{"compound": "InGaZnO4 (amorphous, quench rate = 270 K/ps)", "system": "In atom (neighbours O at 2.13, 2.15, 2.19 and 2.21 Å; nearest metal Zn at 3.01 Å; 1.92 Å from the defect) with the most spin in its sphere at an O vacancy (charge +1; the missing O was bonded to 1 In and 2 Zn; nearest metals Zn at 1.7 Å, In at 1.9 Å, Zn at 2.3 Å, In at 3.3 Å and Zn at 3.3 Å)", "method": "r2SCAN", "remark": "not checked against measurements; a learned potential made the glass; it may ionize in a larger cell; this method's Ga and In couplings were 30 to 70% too small in two measured radicals; the isotropic part lacks core polarization; this form is never the stable one in HSE06", "isotropic ¹¹⁵In HFCC [MHz]": 3836, "A_min(¹¹⁵In) (hyperfine principal value of smallest magnitude) [MHz]": 3760, "¹¹⁵In A-tensor principal value (middle by absolute value) [MHz]": 3765, "principal value of A(¹¹⁵In) with the largest magnitude [MHz]": 3984}